Relaxed structures from a DFT study of the C vacancy at the Si core of the basal 90° Shockley partial in SiC (P63mc)

They can include metastable forms and reference structures, such as a clean host or a free molecule. Learned potentials proposed many of the starting structures, and made any amorphous part.

The defect in the dipole's cell (C447Si448, charge -1, net moment 1 μB), relaxed in r2SCAN:
895
Lattice="19.5304 -20.1947 -1.4829 17.7455 20.1947 1.5496 0 0 12.3107" pbc="T T T"
C 7.008 -2.979 -0.083
Si 5.33 -2.254 -0.1
C 19.104 -17.966 -0.024
Si 20.9 -17.344 -0.028
C 15.704 -15.397 -0.006
C 20.985 -15.449 -0.005
Si 17.47 -14.788 -0.001
Si 22.776 -14.827 0
C 17.505 -12.897 0.017
C 22.815 -12.922 0.025
Si 15.737 -12.272 0.018
Si 21.042 -12.285 0.024
Si 26.388 -12.315 0.049
C 10.428 -10.415 0.022
C 15.736 -10.392 0.034
C 21.051 -10.39 0.041
Si 13.962 -9.777 0.033
Si 19.272 -9.757 0.041
C 8.646 -7.952 0.004
Si 10.419 -7.357 0.037
Si 6.932 -4.853 -0.032
C 33.702 -2.791 0.019
C 28.146 -2.583 0.046
Si 31.913 -2.125 0.032
C 26.397 -10.399 0.055
Si 24.618 -9.748 0.051
C 13.94 -7.898 0.051
C 19.249 -7.861 0.059
C 24.612 -7.833 0.064
C 29.969 -7.826 0.061
Si 15.695 -7.257 0.059
Si 21.021 -7.229 0.064
Si 26.396 -7.177 0.069
C 10.41 -5.507 0.062
C 15.643 -5.373 0.083
C 20.966 -5.338 0.082
C 26.376 -5.26 0.081
C 31.797 -5.306 0.05
Si 12.137 -4.818 0.084
Si 17.392 -4.726 0.086
Si 22.737 -4.692 0.089
Si 28.17 -4.564 0.062
C 12.082 -2.933 0.131
C 17.278 -2.833 0.108
C 22.622 -2.799 0.112
Si 15.483 -2.218 0.12
Si 20.798 -2.186 0.108
Si 26.216 -2.071 0.108
C 15.258 -0.333 0.147
C 20.583 -0.303 0.126
Si 18.778 0.323 0.12
Si 10.319 -2.408 0.157
C 25.818 -0.224 0.205
Si 13.43 0.279 0.196
Si 24.049 0.367 0.153
C 9.897 -0.574 0.454
C 8.308 -0.559 1.102
Si 7.888 -2.392 1.443
C 2.928 -0.317 1.419
Si 4.756 0.292 1.37
C 4.938 2.183 1.434
Si 6.777 2.767 1.441
Si 18.249 -17.327 1.519
C 23.658 -15.472 1.535
C 18.334 -15.435 1.534
Si 14.833 -14.772 1.536
Si 20.112 -14.809 1.538
Si 7.765 -7.351 1.537
C 7.777 -5.495 1.522
C 4.433 -2.875 1.451
Si 2.708 -2.213 1.457
Si 34.655 -2.177 1.545
C 34.874 -0.284 1.51
Si 36.676 0.337 1.512
C 31.622 2.359 1.516
Si 33.377 2.916 1.528
Si 28.197 2.998 1.521
C 6.821 4.675 1.497
C 28.189 4.861 1.536
Si 29.951 5.451 1.543
Si 10.428 10.44 1.55
C 15.797 12.313 1.539
C 21.098 12.284 1.536
Si 17.58 12.935 1.534
Si 22.87 12.886 1.536
Si 12.233 12.985 1.543
C 17.638 14.828 1.515
C 22.906 14.764 1.514
Si 14.079 15.501 1.521
Si 19.429 15.454 1.507
C 19.547 17.351 1.476
Si 17.801 17.999 1.482
C 14.858 -12.887 1.554
C 20.153 -12.91 1.559
C 25.488 -12.947 1.58
Si 13.091 -12.271 1.553
Si 18.385 -12.278 1.56
Si 23.712 -12.296 1.57
C 13.088 -10.403 1.568
C 18.389 -10.39 1.577
C 23.723 -10.393 1.585
Si 11.312 -9.807 1.564
Si 16.613 -9.762 1.577
Si 21.941 -9.754 1.584
Si 27.289 -9.749 1.597
C 11.301 -7.944 1.576
C 16.587 -7.872 1.596
C 21.925 -7.852 1.6
C 27.291 -7.826 1.604
Si 13.052 -7.297 1.592
Si 18.351 -7.241 1.601
Si 23.704 -7.211 1.606
Si 29.075 -7.171 1.599
C 13.017 -5.423 1.618
C 18.294 -5.353 1.621
C 23.661 -5.313 1.623
C 29.079 -5.246 1.598
Si 9.54 -4.918 1.602
Si 14.751 -4.751 1.626
Si 20.054 -4.713 1.625
Si 25.445 -4.649 1.629
Si 30.898 -4.634 1.588
C 19.935 -2.821 1.644
C 30.953 -2.72 1.576
Si 18.128 -2.201 1.647
Si 31.376 0.509 1.567
C 10.511 2.085 1.649
C 15.942 2.202 1.645
C 21.26 2.228 1.632
C 26.466 2.367 1.593
Si 12.306 2.769 1.647
Si 17.707 2.837 1.632
Si 23.002 2.872 1.624
C 12.239 4.672 1.604
C 17.618 4.726 1.605
C 22.927 4.759 1.597
Si 8.627 5.287 1.563
Si 14.023 5.332 1.602
Si 19.384 5.364 1.598
Si 24.673 5.426 1.584
C 8.636 7.218 1.558
C 13.992 7.24 1.579
C 19.34 7.258 1.578
C 24.645 7.299 1.571
C 29.956 7.324 1.56
Si 12.204 7.866 1.572
Si 17.56 7.88 1.576
Si 22.872 7.892 1.573
Si 28.181 7.919 1.56
C 12.205 9.778 1.556
C 17.549 9.772 1.558
C 22.856 9.765 1.559
Si 15.775 10.411 1.555
Si 21.089 10.396 1.555
Si 26.397 10.378 1.563
C 9.555 -3.087 1.667
C 14.651 -2.858 1.657
C 25.356 -2.748 1.657
Si 12.867 -2.26 1.679
Si 23.499 -2.158 1.654
Si 29.086 -2.022 1.661
C 17.925 -0.316 1.661
C 23.243 -0.281 1.694
Si 16.111 0.309 1.677
Si 21.44 0.337 1.667
Si 26.786 0.512 1.68
C 12.578 -0.377 1.762
Si 10.706 0.186 1.893
Si 29.165 0.274 2.518
Si 7.49 0.207 2.75
C 5.617 -0.36 2.88
Si 6.932 -4.853 3.046
C 7.008 -2.979 2.995
Si 5.329 -2.254 2.978
C 32.282 -0.252 3.033
Si 2.068 0.322 2.967
C 7.685 2.104 2.97
C 2.241 2.214 2.989
C 29.02 2.323 3.014
Si 4.055 2.826 2.982
Si 5.93 5.332 3.037
C 20.285 14.808 3.05
Si 22.066 15.422 3.044
C 16.886 17.368 3.026
C 19.108 -17.967 3.055
Si 20.902 -17.344 3.051
C 15.692 -15.42 3.071
C 20.986 -15.45 3.073
Si 17.463 -14.799 3.075
Si 22.777 -14.827 3.078
C 17.501 -12.904 3.094
C 22.815 -12.922 3.104
Si 15.736 -12.273 3.095
Si 21.042 -12.285 3.102
Si 26.389 -12.316 3.127
C 10.428 -10.416 3.099
C 15.736 -10.393 3.112
C 21.052 -10.39 3.119
C 26.397 -10.401 3.133
Si 13.962 -9.778 3.111
Si 19.272 -9.758 3.12
Si 24.616 -9.752 3.129
C 8.646 -7.952 3.082
C 13.94 -7.898 3.128
C 19.249 -7.862 3.137
C 24.607 -7.842 3.142
C 29.97 -7.831 3.138
Si 10.419 -7.357 3.114
Si 15.695 -7.257 3.137
Si 21.021 -7.23 3.142
Si 26.389 -7.19 3.146
C 10.41 -5.507 3.139
C 31.805 -5.315 3.117
C 33.73 -2.807 3.09
Si 31.958 -2.134 3.083
Si 34.05 0.357 3.052
C 34.216 2.25 3.063
Si 9.545 2.692 3.14
Si 25.605 2.946 3.137
Si 30.752 2.947 3.058
C 9.529 4.625 3.12
C 14.938 4.71 3.146
C 20.28 4.737 3.14
C 25.559 4.818 3.116
C 30.813 4.826 3.082
Si 11.322 5.297 3.134
Si 16.713 5.354 3.139
Si 22.038 5.378 3.132
Si 27.313 5.455 3.082
C 11.311 7.219 3.113
C 16.672 7.253 3.118
C 21.997 7.266 3.114
C 27.298 7.323 3.096
Si 9.531 7.865 3.098
Si 14.885 7.874 3.115
Si 20.222 7.882 3.113
Si 25.524 7.908 3.105
C 9.536 9.785 3.088
C 14.881 9.774 3.097
C 20.207 9.767 3.097
C 25.511 9.772 3.102
Si 13.103 10.419 3.092
Si 18.437 10.405 3.094
Si 23.738 10.384 3.096
C 13.123 12.33 3.079
C 18.455 12.301 3.075
C 23.738 12.258 3.079
Si 20.231 12.919 3.071
Si 14.914 12.951 3.074
C 14.967 14.848 3.057
Si 16.769 15.47 3.05
C 15.643 -5.373 3.161
C 20.966 -5.34 3.16
C 26.366 -5.286 3.16
Si 12.137 -4.818 3.161
Si 17.391 -4.726 3.164
Si 22.737 -4.693 3.166
Si 28.162 -4.62 3.154
C 12.082 -2.933 3.209
C 17.277 -2.834 3.185
C 22.622 -2.801 3.187
C 28.124 -2.722 3.175
Si 10.318 -2.408 3.234
Si 15.482 -2.218 3.197
Si 20.799 -2.189 3.184
Si 26.256 -2.097 3.203
C 15.257 -0.333 3.224
C 20.588 -0.305 3.198
Si 18.781 0.322 3.195
Si 24.136 0.37 3.215
C 13.248 2.171 3.197
C 18.613 2.215 3.173
C 23.893 2.255 3.16
Si 15.023 2.818 3.179
Si 20.368 2.849 3.165
C 26.004 -0.21 3.272
Si 13.43 0.279 3.273
C 9.896 -0.574 3.532
C 8.307 -0.559 4.18
C 29.678 -0.242 4.371
Si 4.755 0.292 4.448
C 4.433 -2.875 4.529
Si 7.887 -2.392 4.521
Si 2.708 -2.213 4.535
C 2.928 -0.318 4.498
Si 31.428 0.375 4.546
C 4.938 2.183 4.512
Si 6.777 2.767 4.519
C 18.003 19.894 4.534
Si 18.244 -17.331 4.595
C 23.658 -15.472 4.613
C 18.33 -15.438 4.612
Si 14.833 -14.775 4.611
Si 20.11 -14.811 4.615
C 14.858 -12.89 4.63
C 20.152 -12.912 4.636
Si 13.091 -12.272 4.63
Si 18.383 -12.281 4.637
Si 23.712 -12.296 4.649
C 13.088 -10.403 4.645
Si 11.312 -9.807 4.641
Si 7.765 -7.352 4.615
C 7.777 -5.495 4.599
C 31.008 -2.78 4.637
Si 34.665 -2.181 4.621
Si 29.216 -2.076 4.61
C 34.892 -0.287 4.595
Si 36.685 0.335 4.596
C 31.593 2.275 4.587
Si 33.36 2.884 4.601
Si 28.192 2.979 4.561
C 6.821 4.675 4.575
C 28.187 4.85 4.607
Si 8.627 5.286 4.641
Si 29.947 5.45 4.619
C 8.636 7.217 4.636
C 24.646 7.295 4.645
C 29.954 7.323 4.639
Si 12.205 7.865 4.65
Si 22.873 7.89 4.648
Si 28.18 7.918 4.637
C 12.206 9.777 4.633
C 17.549 9.772 4.636
C 22.857 9.765 4.637
Si 10.428 10.437 4.627
Si 15.775 10.41 4.632
Si 21.089 10.396 4.633
Si 26.397 10.378 4.64
C 15.796 12.312 4.615
C 21.098 12.283 4.614
Si 17.58 12.934 4.611
Si 22.869 12.886 4.613
Si 12.236 12.979 4.614
C 17.639 14.827 4.591
C 22.905 14.763 4.591
Si 14.089 15.492 4.594
Si 19.429 15.453 4.584
C 19.549 17.351 4.554
Si 17.803 17.998 4.558
C 25.488 -12.948 4.658
C 18.388 -10.392 4.654
C 23.723 -10.393 4.664
Si 16.613 -9.763 4.655
Si 21.941 -9.755 4.662
Si 27.29 -9.751 4.676
C 11.301 -7.944 4.653
C 16.587 -7.873 4.673
C 21.925 -7.852 4.679
C 27.293 -7.828 4.683
Si 13.052 -7.297 4.669
Si 18.351 -7.241 4.679
Si 23.704 -7.211 4.683
Si 29.08 -7.183 4.682
C 13.017 -5.423 4.696
C 18.293 -5.354 4.699
C 23.661 -5.314 4.7
C 29.096 -5.267 4.681
Si 9.54 -4.918 4.68
Si 14.751 -4.751 4.704
Si 20.053 -4.713 4.702
Si 30.925 -4.67 4.661
Si 25.443 -4.649 4.703
C 9.555 -3.087 4.745
C 14.651 -2.858 4.735
C 19.934 -2.821 4.72
C 25.349 -2.747 4.731
Si 18.128 -2.201 4.724
Si 23.499 -2.159 4.726
C 17.924 -0.316 4.734
C 23.272 -0.278 4.745
Si 21.451 0.337 4.727
C 10.511 2.085 4.727
C 15.942 2.202 4.722
C 21.264 2.228 4.704
C 26.445 2.381 4.691
Si 12.306 2.769 4.724
Si 17.707 2.837 4.708
Si 23.008 2.869 4.696
C 12.239 4.672 4.682
C 17.618 4.726 4.682
C 22.929 4.756 4.67
Si 14.023 5.332 4.679
Si 19.384 5.364 4.674
Si 24.675 5.42 4.653
C 13.993 7.239 4.657
C 19.34 7.258 4.655
Si 17.56 7.88 4.653
Si 12.867 -2.26 4.757
C 12.578 -0.377 4.839
Si 16.111 0.309 4.753
Si 26.685 0.539 4.907
Si 10.706 0.186 4.97
Si 7.49 0.207 5.828
Si 28.862 0.538 5.842
C 5.617 -0.36 5.959
Si 2.07 0.321 6.048
C 7.685 2.104 6.048
C 19.103 -17.968 6.132
Si 20.899 -17.345 6.129
C 15.69 -15.421 6.148
Si 6.931 -4.853 6.124
C 7.008 -2.979 6.073
Si 5.329 -2.254 6.056
C 32.251 -0.265 6.101
Si 34.038 0.35 6.128
C 2.242 2.213 6.068
C 34.209 2.242 6.14
C 29.021 2.388 6.105
Si 4.055 2.826 6.06
Si 30.771 2.942 6.126
Si 5.93 5.331 6.115
Si 20.231 12.919 6.149
C 14.971 14.842 6.135
C 20.285 14.808 6.127
Si 22.066 15.422 6.122
Si 16.772 15.468 6.128
C 16.892 17.364 6.105
C 20.984 -15.451 6.15
Si 17.462 -14.8 6.153
Si 22.776 -14.828 6.156
C 17.5 -12.905 6.172
C 22.814 -12.923 6.181
Si 15.736 -12.274 6.172
Si 21.041 -12.286 6.179
Si 26.389 -12.316 6.205
C 10.428 -10.416 6.176
C 15.736 -10.393 6.189
C 21.051 -10.391 6.197
C 26.398 -10.4 6.211
Si 13.962 -9.778 6.188
Si 19.272 -9.758 6.197
Si 24.618 -9.749 6.206
C 8.646 -7.952 6.159
C 13.94 -7.898 6.206
C 19.249 -7.862 6.215
C 24.613 -7.834 6.22
C 29.973 -7.835 6.221
Si 10.419 -7.357 6.192
Si 15.695 -7.257 6.215
Si 21.021 -7.23 6.22
Si 26.398 -7.18 6.222
C 10.41 -5.507 6.217
C 15.643 -5.373 6.238
C 20.966 -5.339 6.238
C 26.381 -5.261 6.235
C 31.812 -5.323 6.204
Si 12.137 -4.818 6.239
Si 17.391 -4.726 6.241
Si 22.737 -4.692 6.242
Si 28.18 -4.581 6.207
C 33.736 -2.812 6.168
C 28.172 -2.614 6.186
Si 31.964 -2.151 6.16
C 18.612 2.215 6.248
C 23.876 2.257 6.244
Si 9.545 2.692 6.218
Si 20.366 2.849 6.239
Si 25.584 2.963 6.222
C 9.529 4.625 6.198
C 14.938 4.71 6.223
C 20.28 4.736 6.215
C 25.55 4.828 6.196
C 30.816 4.819 6.154
Si 11.322 5.296 6.212
Si 16.713 5.353 6.217
Si 22.037 5.378 6.206
Si 27.309 5.453 6.153
C 11.312 7.219 6.191
C 16.672 7.252 6.196
C 21.997 7.266 6.19
C 27.297 7.321 6.171
Si 9.531 7.864 6.176
Si 14.886 7.874 6.193
Si 20.222 7.882 6.19
Si 25.523 7.907 6.181
C 9.537 9.785 6.167
C 14.882 9.773 6.175
C 20.207 9.767 6.174
C 25.511 9.771 6.179
Si 13.103 10.418 6.17
Si 18.437 10.405 6.171
Si 23.738 10.384 6.173
C 13.123 12.329 6.157
C 18.454 12.301 6.153
C 23.737 12.258 6.157
Si 14.915 12.948 6.152
C 12.082 -2.933 6.286
C 17.277 -2.834 6.262
C 22.621 -2.799 6.26
Si 10.319 -2.408 6.312
Si 15.482 -2.218 6.275
Si 20.798 -2.187 6.258
Si 26.232 -2.079 6.273
C 15.258 -0.333 6.301
C 20.59 -0.303 6.263
Si 18.781 0.323 6.266
Si 24.071 0.366 6.313
C 13.248 2.171 6.275
Si 15.023 2.818 6.257
C 25.863 -0.222 6.4
Si 13.43 0.279 6.35
C 9.897 -0.574 6.609
C 8.308 -0.559 7.257
C 29.611 -0.193 7.466
Si 4.755 0.292 7.527
C 4.432 -2.875 7.608
Si 7.888 -2.392 7.598
Si 2.707 -2.213 7.614
C 2.926 -0.318 7.579
Si 31.4 0.385 7.611
C 4.938 2.183 7.59
Si 6.777 2.767 7.597
C 19.55 17.35 7.633
Si 17.805 17.997 7.638
C 18.007 19.893 7.618
Si 18.241 -17.331 7.672
C 23.657 -15.472 7.691
C 18.329 -15.439 7.689
Si 14.832 -14.775 7.689
Si 20.109 -14.812 7.692
C 14.858 -12.89 7.708
C 20.151 -12.912 7.714
C 25.488 -12.947 7.736
Si 13.091 -12.271 7.707
Si 18.383 -12.281 7.714
Si 23.712 -12.295 7.726
C 13.088 -10.403 7.722
C 18.388 -10.392 7.732
C 23.724 -10.391 7.741
Si 11.312 -9.808 7.719
Si 16.613 -9.762 7.732
Si 21.941 -9.754 7.74
C 11.3 -7.944 7.731
Si 7.765 -7.352 7.693
Si 13.052 -7.297 7.747
C 7.777 -5.495 7.677
Si 30.919 -4.658 7.738
C 30.995 -2.759 7.713
Si 34.661 -2.182 7.702
Si 29.203 -2.046 7.681
C 34.877 -0.288 7.675
Si 36.677 0.335 7.675
C 31.588 2.276 7.664
Si 33.358 2.883 7.678
Si 28.174 3.01 7.661
C 6.821 4.675 7.652
C 22.924 4.761 7.748
C 28.182 4.864 7.687
Si 8.627 5.286 7.719
Si 24.667 5.432 7.731
Si 29.95 5.449 7.694
C 8.636 7.217 7.714
C 13.993 7.239 7.735
C 19.341 7.258 7.732
C 24.643 7.303 7.722
C 29.955 7.321 7.715
Si 12.205 7.864 7.728
Si 17.56 7.88 7.731
Si 22.871 7.893 7.726
Si 28.18 7.918 7.712
C 12.207 9.776 7.712
C 17.55 9.772 7.714
C 22.855 9.766 7.714
Si 10.429 10.435 7.707
Si 15.775 10.409 7.711
Si 21.088 10.397 7.71
Si 26.397 10.378 7.717
C 15.796 12.311 7.694
C 21.097 12.284 7.692
Si 17.58 12.934 7.689
Si 22.869 12.886 7.691
Si 12.239 12.973 7.697
C 17.64 14.826 7.67
C 22.905 14.764 7.669
Si 14.095 15.487 7.674
Si 19.43 15.453 7.662
Si 27.29 -9.748 7.753
C 16.587 -7.872 7.751
C 21.926 -7.851 7.756
C 27.294 -7.821 7.76
Si 18.351 -7.24 7.756
Si 23.705 -7.209 7.761
Si 29.078 -7.171 7.756
C 13.017 -5.423 7.774
C 18.294 -5.353 7.776
C 23.662 -5.311 7.777
C 29.089 -5.239 7.751
Si 9.54 -4.918 7.757
Si 14.751 -4.751 7.782
Si 20.053 -4.712 7.78
Si 25.444 -4.646 7.781
C 9.555 -3.087 7.822
C 14.651 -2.858 7.812
C 19.935 -2.819 7.796
C 25.348 -2.749 7.806
Si 12.868 -2.26 7.835
Si 18.128 -2.2 7.801
Si 23.487 -2.156 7.803
C 17.926 -0.314 7.81
C 23.213 -0.28 7.832
Si 16.112 0.31 7.829
Si 21.422 0.337 7.809
C 10.512 2.085 7.805
C 15.942 2.202 7.799
C 21.251 2.229 7.782
C 26.433 2.389 7.768
Si 12.306 2.769 7.802
Si 17.707 2.837 7.785
Si 22.992 2.875 7.775
C 12.239 4.672 7.76
C 17.618 4.726 7.759
Si 14.023 5.332 7.757
Si 19.385 5.364 7.752
C 12.579 -0.377 7.917
Si 10.707 0.186 8.048
Si 26.623 0.54 7.995
Si 7.49 0.206 8.905
C 5.618 -0.36 9.036
Si 28.817 0.545 8.985
Si 5.329 -2.254 9.134
Si 2.064 0.322 9.127
C 7.686 2.104 9.126
C 2.239 2.213 9.146
Si 4.053 2.825 9.138
C 19.099 -17.967 9.21
Si 20.897 -17.345 9.206
C 20.984 -15.451 9.228
C 15.69 -15.418 9.226
Si 17.462 -14.798 9.231
Si 22.775 -14.827 9.233
C 17.5 -12.904 9.25
Si 15.736 -12.273 9.249
C 8.646 -7.952 9.237
Si 6.932 -4.853 9.201
C 7.008 -2.979 9.15
C 33.724 -2.807 9.247
Si 31.951 -2.143 9.244
C 32.218 -0.257 9.179
Si 34.016 0.353 9.206
C 34.204 2.243 9.217
C 29.009 2.396 9.187
Si 30.765 2.944 9.206
C 30.813 4.82 9.231
Si 5.93 5.331 9.193
Si 27.302 5.466 9.234
C 27.295 7.329 9.248
C 9.536 9.785 9.245
Si 13.104 10.418 9.25
Si 18.437 10.405 9.249
C 13.125 12.328 9.238
C 18.454 12.301 9.232
C 23.737 12.259 9.235
Si 14.916 12.948 9.232
Si 20.231 12.919 9.227
C 14.971 14.843 9.216
C 20.285 14.809 9.206
Si 22.066 15.422 9.2
Si 16.772 15.468 9.207
C 16.89 17.365 9.184
C 22.815 -12.922 9.258
Si 21.041 -12.286 9.256
Si 26.388 -12.315 9.282
C 10.428 -10.415 9.254
C 15.736 -10.392 9.266
C 21.051 -10.39 9.274
C 26.398 -10.398 9.288
Si 13.962 -9.777 9.266
Si 19.272 -9.757 9.274
Si 24.618 -9.747 9.284
C 13.94 -7.898 9.283
C 19.249 -7.861 9.292
C 24.613 -7.832 9.297
C 29.969 -7.825 9.296
Si 10.419 -7.357 9.27
Si 15.695 -7.257 9.292
Si 21.021 -7.229 9.297
Si 26.397 -7.176 9.301
C 10.41 -5.507 9.294
C 15.643 -5.373 9.316
C 20.966 -5.338 9.315
C 26.38 -5.258 9.313
C 31.806 -5.314 9.28
Si 12.137 -4.818 9.316
Si 17.392 -4.725 9.319
Si 22.737 -4.692 9.32
Si 28.175 -4.568 9.286
C 17.278 -2.832 9.34
C 22.618 -2.799 9.34
C 28.161 -2.597 9.262
Si 20.795 -2.185 9.338
Si 26.216 -2.074 9.349
C 20.575 -0.302 9.349
Si 18.774 0.323 9.348
C 18.608 2.216 9.328
C 23.862 2.261 9.318
Si 9.546 2.692 9.296
Si 15.024 2.818 9.335
Si 20.363 2.85 9.32
Si 25.564 2.981 9.297
C 9.529 4.625 9.276
C 14.938 4.71 9.301
C 20.279 4.738 9.295
C 25.544 4.841 9.269
Si 11.322 5.297 9.289
Si 16.714 5.353 9.295
Si 22.036 5.38 9.287
C 11.311 7.22 9.269
C 16.673 7.252 9.273
C 21.997 7.268 9.269
Si 9.53 7.865 9.254
Si 14.886 7.874 9.271
Si 20.222 7.883 9.269
Si 25.521 7.91 9.259
C 14.882 9.773 9.253
C 20.206 9.768 9.252
C 25.51 9.773 9.257
Si 23.737 10.385 9.251
C 12.082 -2.933 9.364
Si 10.319 -2.408 9.39
Si 15.483 -2.218 9.353
C 15.259 -0.332 9.379
Si 13.431 0.279 9.428
Si 24.026 0.368 9.385
C 13.248 2.171 9.353
C 25.797 -0.225 9.459
C 9.897 -0.574 9.687
C 8.309 -0.559 10.335
C 29.608 -0.196 10.56
Si 4.756 0.292 10.604
C 4.433 -2.875 10.685
Si 7.888 -2.392 10.676
Si 2.707 -2.213 10.691
C 2.928 -0.318 10.654
Si 31.375 0.396 10.706
C 4.938 2.183 10.667
C 31.587 2.283 10.741
Si 6.777 2.767 10.674
Si 28.162 3.023 10.739
C 6.821 4.675 10.73
C 22.905 14.764 10.747
Si 19.428 15.454 10.741
C 19.546 17.352 10.712
Si 17.799 17.998 10.718
C 17.994 19.894 10.699
Si 18.241 -17.33 10.751
C 23.657 -15.472 10.768
C 18.33 -15.436 10.767
Si 14.835 -14.768 10.768
Si 20.11 -14.811 10.77
C 14.859 -12.885 10.785
C 20.152 -12.911 10.791
C 25.488 -12.947 10.813
Si 13.091 -12.27 10.785
Si 18.384 -12.278 10.791
Si 23.712 -12.295 10.803
C 13.087 -10.402 10.8
C 18.389 -10.39 10.809
C 23.724 -10.39 10.818
Si 11.312 -9.807 10.797
Si 16.613 -9.762 10.81
Si 21.941 -9.754 10.817
Si 27.29 -9.746 10.831
C 11.3 -7.944 10.809
C 16.587 -7.872 10.828
C 21.925 -7.851 10.833
C 27.293 -7.82 10.838
Si 7.765 -7.352 10.77
Si 13.052 -7.297 10.825
Si 18.351 -7.24 10.834
Si 23.705 -7.209 10.839
Si 29.075 -7.164 10.834
C 7.777 -5.495 10.755
C 29.085 -5.231 10.829
Si 9.54 -4.918 10.835
Si 30.913 -4.649 10.818
C 30.983 -2.752 10.797
Si 34.644 -2.177 10.785
Si 29.191 -2.038 10.78
C 34.842 -0.282 10.763
Si 36.661 0.337 10.757
C 26.41 2.419 10.832
Si 33.357 2.886 10.757
C 12.239 4.672 10.837
C 17.618 4.726 10.838
C 22.925 4.761 10.829
C 28.177 4.877 10.763
Si 8.627 5.287 10.796
Si 14.023 5.332 10.835
Si 19.384 5.364 10.831
Si 24.67 5.429 10.816
Si 29.947 5.454 10.772
C 8.636 7.218 10.792
C 13.993 7.24 10.812
C 19.341 7.258 10.811
C 24.645 7.301 10.803
C 29.955 7.325 10.791
Si 12.204 7.866 10.806
Si 17.56 7.88 10.809
Si 22.872 7.892 10.805
Si 28.179 7.919 10.792
C 12.206 9.779 10.79
C 17.549 9.772 10.792
C 22.856 9.766 10.792
Si 10.428 10.44 10.784
Si 15.775 10.411 10.789
Si 21.088 10.396 10.788
Si 26.396 10.379 10.796
C 15.796 12.313 10.774
C 21.097 12.284 10.77
Si 17.58 12.935 10.768
Si 22.869 12.886 10.769
Si 12.237 12.98 10.775
C 17.638 14.828 10.75
Si 14.09 15.491 10.752
C 13.018 -5.423 10.851
C 18.294 -5.353 10.854
C 23.661 -5.312 10.855
Si 14.751 -4.751 10.859
Si 20.054 -4.712 10.858
Si 25.442 -4.646 10.86
C 9.556 -3.087 10.9
C 14.652 -2.858 10.89
C 19.935 -2.819 10.877
C 25.341 -2.751 10.882
Si 12.868 -2.26 10.912
Si 18.129 -2.2 10.88
Si 23.484 -2.155 10.883
C 17.925 -0.314 10.893
C 23.204 -0.278 10.919
Si 16.112 0.31 10.909
Si 21.417 0.337 10.894
C 10.512 2.085 10.882
C 15.942 2.202 10.878
C 21.251 2.23 10.863
Si 12.307 2.769 10.879
Si 17.707 2.837 10.865
Si 22.993 2.876 10.858
C 12.579 -0.377 10.994
Si 26.571 0.562 10.998
Si 10.707 0.186 11.125
Si 7.49 0.206 11.983
Si 28.679 0.587 11.999
C 5.618 -0.36 12.113
Si 2.067 0.322 12.2
C 7.686 2.104 12.203
C 2.24 2.214 12.222
C 29.02 2.414 12.247
Si 4.054 2.826 12.214
C 32.136 -0.231 12.305
Si 33.984 0.364 12.305
C 34.202 2.251 12.298
Si 30.772 2.958 12.28
C 30.816 4.831 12.307
Si 5.93 5.332 12.27
Si 27.308 5.46 12.32
C 11.311 7.22 12.346
C 21.998 7.267 12.348
C 27.297 7.325 12.33
Si 9.53 7.866 12.331
Si 14.885 7.875 12.348
Si 20.222 7.883 12.347
Si 25.523 7.909 12.34
C 9.535 9.787 12.322
C 14.881 9.774 12.331
C 20.207 9.768 12.33
C 25.511 9.772 12.335
Si 13.103 10.421 12.327
Si 18.437 10.405 12.327
Si 23.738 10.384 12.329
C 13.122 12.333 12.316
C 18.455 12.301 12.309
C 23.737 12.259 12.312
Si 20.231 12.919 12.305
Si 14.913 12.952 12.311
C 14.965 14.849 12.296
C 20.285 14.809 12.283
Si 22.066 15.422 12.277
Si 16.767 15.472 12.286
C 16.879 17.37 12.264
C 13.248 2.171 12.431
C 18.61 2.215 12.408
C 23.872 2.26 12.399
Si 9.546 2.692 12.373
Si 15.023 2.818 12.413
Si 20.365 2.85 12.4
Si 25.581 2.968 12.384
C 9.529 4.625 12.353
C 14.938 4.71 12.379
C 20.28 4.737 12.374
C 25.55 4.833 12.357
Si 11.322 5.297 12.367
Si 16.713 5.354 12.373
Si 22.037 5.379 12.367
C 16.672 7.253 12.351
C 18.001 19.894 13.768
